baddeleyite-type hafnium oxide, Si dopant on a Hf site next to an In dopant on a Hf site, charge 0, spin 1/2, about C1 symmetry, nucleus: Hf with 7 O at 2.03 to 2.25 Å, 2.22 Å from the atom with the most spin by r²SCAN on HSE06 geometries (remark: a lower, rearranged state exists; the isotropic part lacks core polarization) -> isotropic ¹⁷⁷Hf hyperfine coupling a -19.7 MHz, axial ¹⁷⁷Hf hyperfine coupling b (A∥ = a + 2b) 0.63 MHz